DFT results

With DFT (PBEsol), we obtain for RuPt2NiAl4 intermetallic (Cmmm) a heat of formation of -0.84 eV atom⁻¹.